transition-state theory on optB88-vdW//r2SCAN+rVV10 predicts that the reaction O-H* + Ru(EtCp)(NC4H4) → O-Ru(EtCp)* + pyrrole (Ru(EtCp)(NC4H4) = (ethylcyclopentadienyl)(pyrrolyl)ruthenium) at a full inhibitor layer of (dimethylamino)trimethylsilane (bound by SiMe3(NMe2) + H* → SiC3H9* + C2H7N; 0.7 per nm²) on methylated a-SiO₂ (SiOCH model) with 2.8 Si-CH₃ and 1.4 OH per nm² (1.45 nm² cell, gas at 10 Pa) (remark: not checked against measurements; from a constrained structure, not a true saddle; one patch of a glass that a learned potential made; the slab may have a lower form; the true top may be higher; with estimated vibrations) has a log10 of the net rate per site in s⁻¹, ignoring competing reactions (150 °C) of -10.5, a log10 of the net rate per site in s⁻¹, ignoring competing reactions (250 °C) of -7.8 and a log10 of the net rate per site in s⁻¹, ignoring competing reactions (350 °C) of -6.1.